With r2SCAN meta-GGA, we obtain for a Pd₃Sb₂(010) slab (space group Ibam) (slab thickness = 16.3 Å) an average nearest-neighbor distance of 2.646 Å, a geometric slab thickness excluding atomic radii of 14.21 Å and a min. internuclear distance of 2.624 Å.